Computed values

compound	symmetry	system	method	remark	result
isolated Cu adatom at a close-packed step edge of Ni(100)	-	-	transition-state theory on r2SCAN+rVV10 with RPBE's prefactor	this method missed its lab check on barriers; the prefactor is assumed, and may be tenfold off	exchange rate per path for step descent at 25 °C 9.6e-06 s⁻¹; exchange rate per path for step descent at 100 °C 0.032 s⁻¹; exchange rate per path for step descent at 250 °C 320 s⁻¹; exchange rate per path for step descent at 400 °C 54000 s⁻¹
Nb	Im-3m	hafnium diffusion via vacancies, on Nb's site, paired with a vacancy of Nb	r²SCAN	-	QTAIM charge of Hf in the ground-state configuration 0.75 e; Hf magnetic moment in the lowest-energy configuration 0 Bohr magnetons; relaxation volume in the lowest-energy state -4.6 Å^3; shortest Hf–Nb interatomic distance in the most stable configuration 2.89 angstrom
HfZrO4	P21	Li on Zr's site, an ordered alloy	HSE06	-	nearest-neighbour Li–O distance, charge state +2 1.91 angstrom; Li dopant offset from the lattice site at q = +2 0.64 angstrom; nearest-neighbour Li–O distance, charge state +1 1.95 angstrom; Li dopant offset from the lattice site at q = +1 0.47 angstrom; nearest-neighbour Li–O distance, charge state -1 1.94 angstrom; Li dopant offset from the lattice site at q = -1 0.33 angstrom
4H-CSi	-	complex formed by chlorine incorporated on the carbon sublattice and titanium incorporated on the silicon sublattice (Cl_C–Ti_Si), 4H polytype, charge -1, spin 1, on the quasi-cubic site of C and the quasi-cubic site of Si, about Cs symmetry, nucleus: Si with 3 C at 1.82 to 1.84 Å and 1 Cl at 2.22 Å, 3.8 Å from the atom with the most spin, mean of 2 alike	r2SCAN on HSE06 geometries	the isotropic part lacks core polarization	²⁹Si isotropic hyperfine coupling constant -23.0 MHz; silicon-29 dipolar hyperfine coupling constant (A∥ − A_iso)/2 -2.16 MHz
diamond cubic Si	Fd-3m	Au on Si's site next to In on Si's site, charge -1, spin 1/2, about Cs symmetry, nucleus: Si with 3 Si at 2.32 to 2.36 Å and 1 Au at 2.38 Å, with the most spin, mean of 2 alike	DD-PBE0 on HSE06 geometries	the isotropic part lacks core polarization	²⁹Si isotropic hyperfine coupling constant -82.2 MHz; silicon-29 dipolar hyperfine coupling constant (A∥ − A_iso)/2 -20.3 MHz
zirconium boride ZrB2	P6/mmm	C trapped at a vacancy of B	RPBE on rescaled r2SCAN geometries	not checked against measurements	common logarithm of the vacancy content per matrix atom that puts half of the C in C–vacancy complexes at 100 °C -77.8; common logarithm of the vacancy content per matrix atom that puts half of the C in C–vacancy complexes at 400 °C -43.2; common logarithm of the vacancy content per matrix atom that puts half of the C in C–vacancy complexes at 800 °C -27.2
the reaction Ir(C2H4)2(Cp)* → Ir(C2H4)(Cp)* + C2H4* on Ir(211)	-	-	optB88-vdW//rev-vdW-DF2	the same calculation in rev-vdW-DF2 missed its lab check; an adsorbate's ring lies on the surface, and has nearly left its metal; it probably has a faster way to split; only an estimate, as no saddle converged; further bonds break past the saddle	activation energy from the adsorbed reactant 0.33 eV
(001)-oriented polar orthorhombic Hf0.5Zr0.5O2 (space group Pca2_1) between short-circuited (110)-oriented molybdenum electrodes	-	8 cation planes thick, ordered alloy, bcc Mo strained to fit the film, abrupt single-domain model, polarization counted from cubic fluorite, with 1/2 H added for each outermost cation at its top interface, polarized toward the top interface	RPBE on r2SCAN+rVV10 geometries	not checked against measurements	out-of-plane electric field in the film (negative when opposite to the polarization) 1.7 MV/cm
C	Fd-3m	As on C's site next to Mg on C's site, charge +1, atom: Mg with 9 C at 1.84 to 2.11 Å and 1 As at 2.21 Å, part of the defect	PBEsol ΔSCF on r2SCAN geometries	such values missed their lab check, which had only other elements; one k-point can split like atoms by about 0.3 eV; the frozen core may make Mg's shifts 10 to 20% too large	ΔEB(Mg 2p) relative to Mg_C (q = -2) 5.75 eV
bulk crystalline PbF2	Fm-3m	etch reaction PbF2(s) + H(Me2amd)(g) → PbF(Me2amd)(g) + HF(g) (Me2amd = N,N'-dimethylacetamidinate)	HSE06-D3(BJ)//r2SCAN+rVV10	only r2SCAN+rVV10 has a lab check's verdict	overall reaction energy per removed atom 2.48 eV
H_i in the interfacial region of HfO2 on Ge(001)	-	3.8 Å into the amorphous HfO2 from interface 1, the upper (001) face of Ge against HfO2, bonded to 1 O at charge +1, bonded to 3 Hf at charge -1	HSE06	one site in one model; one charge is only metastable; includes a wider rearrangement of the stack; its rebonding leaves an atom further out short of a bond; its depth differs with its charge; this method missed its lab check	defect level (+1/-1) above EV of a-HfO2 3.08 eV; trap depth below the conduction band of amorphous HfO2, +1/-1 transition 2.48 eV
H abstraction from HCOOH* forming COOH* and H* on Rh(111) functionalized with 1.9 acac per nm²	-	1.57 nm² cell, acac: acetylacetonate	harmonic transition-state theory on rev-vdW-DF2	this method missed its lab check on clean surfaces' barriers	log10 kf(200 °C) in s⁻¹ 9.5; log10 kf(300 °C) in s⁻¹ 10.0; log10 kf(400 °C) in s⁻¹ 10.4; log10 of the site-normalized backward rate constant in s⁻¹ at unit coverages, 300 °C 3.0
bare Al(111)	-	Co atom (in C5H5Co; bonded to 5 C, and to 4 Al of the surface) of the adsorbed product of the step CoCp2 → Co(C5H5)* + C5H5*, coverage 0.91 per nm²	r2SCAN on r2SCAN+rVV10 geometries	the product may have lower forms	net Bader charge of the cobalt atom in the ground state -1.57 e; Co Bader charge (core-hole state, incl. hole charge) -1.19 e; adsorbate's uptake of Bader electrons in response to core ionisation (overstates the charge transfer) 0.60
β-Si3N4(0001) covered with NH2 (6.0 nm⁻²) and NH (6.0 nm⁻²)	-	gain peak (mostly the bend of NH bonded to two Si; the higher in wavenumber of 2 such) in the infrared difference spectrum (after less before, reacting groups only, field normal to the surface, 20 cm-1 line width) of the step N-H* + SiCl4 → N-SiCl3* + HCl, 1.5 nm² cell	r2SCAN+rVV10	not checked against measurements; the product may have lower forms	increase in IIR per cell, reported as one line of the same peak amplitude 120 km/mol
reactant complex of the gas-phase abstraction Rh(MeCp)(chd) + O → Rh(cyclo[CH2CHCHCHCHCH])(MeCp) + OH	-	triplet; chd: 1,3-cyclohexadiene	ωB97X-D3(BJ)	-	S − S(separated reactants) at 298 K and 1 bar -109.4 J/(mol K); r(Rh–O) for the extra bond linking the two reactants 1.77 angstrom; MBO(Rh–O) for the additional bond between reactants 1 and 2 1.36; Hirshfeld partial charge summed over the first reactant's atoms 0.31 e; sum of atomic spin populations over the first reactant 1.06
gallium phosphide GaP	-	carbon interstitial defect (C_i), charge +1, 1 unpaired electron, no free-carrier scattering	HSE06 (partly with r2SCAN force constants) + T-matrix and Boltzmann transport	the same calculation in r2SCAN missed its lab check on dopants that give free carriers; the defect's scattering is probably a little low; leaves out scattering by the defect's spin or reorientation; from a small supercell, whose images affect the defect strongly	defect concentration for a 10% reduction in lattice thermal conductivity at room temperature 1.7e+18 per cm³; defect concentration for a 50% reduction in lattice thermal conductivity at room temperature 3.1e+19 per cm³
alpha-OSn	P4/nmm	complex formed by a hydrogen interstitial defect and a hydrogen interstitial defect (H_i–H_i), charge +2, C1 symmetry, local vibrational mode: the 2nd highest of 6, mainly a stretch of O-H	PBEsol at r2SCAN's lattice	the structure may be metastable in r2SCAN	harmonic vibrational frequency 3120 1/cm
cubic O3Y2	Ia-3	zinc incorporated on the yttrium sublattice (Zn_Y), charge +2, spin 3/2, on the Y site with 6 O at a mean 2.28 Å, about C3 symmetry, nucleus: Zn with 3 O at 1.94 Å, part of the defect, 2.91 Å from the atom with the most spin	HSE06	a lower, rearranged state exists; the ground state is unsure; the isotropic part lacks core polarization	isotropic part of the zinc-67 hyperfine coupling -5.81 MHz; Zn-67 anisotropic HFCC A_dip (A∥ = A_iso + 2A_dip) 0.11 MHz
Ta(NH2)I5* dissociation to Ta(NH)I5* + H* over ε-TaN(10-11) with N termination	-	-	harmonic transition-state theory on RPBE//rev-vdW-DF2	a pose with a barely broken bond is lower; only an estimate, as no saddle converged	log10 of the site-normalized backward rate constant in s⁻¹ at unit coverages, 300 °C 8.3
Mo-doped Zn2SnO4 (P4122) with 3.12% of the Zn sites substituted (7.7×10²⁰ cm⁻³)	-	periodic array of neutral dopants, site beside 6 O, at the undoped r2SCAN lattice, no spin-orbit coupling	LAK on r2SCAN geometries	not checked against measurements	CBM weight on Mo 0.8 %; difference in conduction band edge energy between spin channels (minority minus majority) 0.013 eV
reaction NiH(tmeda)Cl* → Ni(tmeda)Cl* + H* on Al-terminated NiAl(100)	-	tmeda: tetramethylethylenediamine	harmonic transition-state theory on rev-vdW-DF2	this method missed its lab check on barriers	log10 kf(200 °C) in s⁻¹ 8.5; log10 kf(300 °C) in s⁻¹ 9.4; log10 kf(400 °C) in s⁻¹ 10.0; log10 of the site-normalized backward rate constant in s⁻¹ at unit coverages, 300 °C 9.8
gaseous Ga(AsH3)	-	name: (arsine)gallium	G0W0@ωB97X-D3(BJ)//ωB97X-D3(BJ)	not checked against measurements	ionization energy of occupied level 1, counted from the highest, degenerate levels grouped 5.5 eV; ionization energy of occupied level 2, counted from the highest, degenerate levels grouped 9.2 eV; ionization energy of occupied level 3, counted from the highest, degenerate levels grouped 9.6 eV; ionization energy of occupied level 4, counted from the highest, degenerate levels grouped 12.3 eV; ionization energy of occupied level 5, counted from the highest, degenerate levels grouped 12.8 eV; ionization energy of occupied level 6, counted from the highest, degenerate levels grouped 13.4 eV
orthorhombic Pmc2₁ MgZnO2 with Sn at 1.3×10²¹ cm⁻³ on 6.25% of Mg sites	-	ordered alloy, periodic array of neutral dopants, at the undoped r2SCAN lattice, no spin-orbit coupling	HSE06 on r2SCAN geometries	not checked against measurements; one dopant per cell can't show mixed charge states	number of free charge carriers in the host bands per impurity atom 0.00
Ag on Mo's site in free-standing monolayer 2H-MoTe2	-	-	r2SCAN+rVV10	a lower bound, as the guest's own compounds aren't counted; not checked against measurements	formation energy of the neutral defect under Mo-rich conditions, with μ_Ag referenced to fcc Ag 3.70 eV; formation energy of the neutral defect under Te-rich conditions, with μ_Ag referenced to fcc Ag 3.04 eV